Computed values

| crystal | symmetry | case | method | remark | summed spin population Σρ(As) [electrons] | summed spin population Σρ(Cl) [electrons] | summed spin population Σρ(Ga) [electrons] |
|---|---|---|---|---|---|---|---|
| zinc-blende GaAs | F-43m | Cl on the As site (Cl_As), q = +1, S = 1/2, approximately C_3v symmetry | DD-PBE0 on HSE06 geometries | this charge is never the stable one | 0.32 | 0.07 | 0.61 |